{"formula": "O3SZn4", "sg": "I-42m, tetragonal", "xc": "HSE12s", "theoretical smallest direct gap [eV]": 2.647}